r2SCAN meta-GGA gives gadolinium scandate (GdScO₃) (R3̄) a nearest neighbours (Sc–O) of 2.09 Å and a nearest neighbours (Gd–O) of 2.24 Å.

r2SCAN+U predicts that Na2MnTiF8 (Cmmm) has a nearest neighbours (Ti–F) of 1.86 Å, a nearest neighbours (Mn–F) of 1.94 Å and a nearest neighbours (Na–F) of 2.21 Å.

r2SCAN+rVV10 gives Ba₂RhPdBi₄ (Amm2) a nearest neighbours (Rh–Bi) of 2.65 Å, a nearest neighbours (Pd–Bi) of 2.71 Å and a nearest neighbours (Ba–Bi) of 3.67 Å.

r2SCAN meta-GGA gives ZrMn₄P₂ (P4₂/mnm) a nearest neighbours (Mn–P) of 2.31 Å and a nearest neighbours (Zr–P) of 2.80 Å.